Simulation summary

hybrid DFT (HSE06) run on diamond cubic Si (Fd-3m), Pt on Si's site next to interstitial Na, charge 0, spin 1/2, about C1 symmetry, nucleus: Si with 3 Si at 2.28 to 2.50 Å, 1 Pt at 2.37 Å and 1 Na at 2.56 Å, 2.37 Å from the atom with the most spin (remark: the ground state is unsure) finished: spin density integrated over the atom's Voronoi cell = 0.053 electrons, N_s↑ − N_s↓ in the atom's PAW sphere = 0.003 electrons, p contribution to the site's PAW-sphere spin magnetisation = 0.012 electrons, d-projected spin magnetization within the atom's PAW sphere = 0.003 electrons